{"formula": "N dangling bond (backed by three Ga) with S in place of the N near the interface of Al2O3 on Al0.25Ga0.75N(0001)", "case": "1.2 Å into the Al0.25Ga0.75N from interface 2, the N face, (000-1), of Al0.25Ga0.75N against Al2O3", "xc": "HSE", "remark": "one site in one model", "net spin moment (charge state 0) [μB]": 0.00, "length of the S atom's shortest bond, to Ga (charge state 0) [Å]": 2.268, "intrinsic atomic orbital (IAO) charge of the S atom (charge state 0) [e]": -0.19}
{"formula": "Si dangling bond (backed by two O and one Si) with P in place of the Si near the interface of SiO2 on Si(110)", "case": "1.4 Å into the amorphous SiO2 from interface 1", "xc": "HSE", "remark": "one site in one model", "net spin moment (charge state +1) [μB]": 1, "length of the P atom's shortest bond, to O (charge state +1) [Å]": 1.553, "intrinsic atomic orbital (IAO) charge of the P atom (charge state +1) [e]": 1.22, "largest Hirshfeld spin of one atom, on P (charge state +1) [μB]": 0.49}
{"formula": "free-standing 2H-MoS2 monolayer with Sn at the S site", "xc": "HSE", "remark": "such sites, shapes and spins missed their lab check", "net spin moment (charge -2) [μB]": 0.0, "distance from the Sn atom to its nearest neighbour, Mo (charge -2) [Å]": 2.85, "Bader charge of the Sn atom (charge -2) [e]": 0.33}
{"formula": "interstitial O near the interface of SiO2 on Si3N4", "case": "3.2 Å into the amorphous Si3N4 from interface 1, bonded to 2 Si at charge 0, bonded to 2 Si at charge -2", "xc": "HSE", "remark": "one site in one model", "net spin moment (charge state -2) [μB]": 0.00, "length of the O atom's shortest bond, to Si (charge state -2) [Å]": 1.598, "intrinsic atomic orbital (IAO) charge of the O atom (charge state -2) [e]": -0.91}